formula & symmetry & system & method & mean interatomic distance between magnesium and its 4 nearest neighbouring atoms [Å] \\
\hline
Cd₄MgHgSe₄Te₂ & Pmm2 & superlattice with 1/1 periodicity & HSE06 & 2.689 \\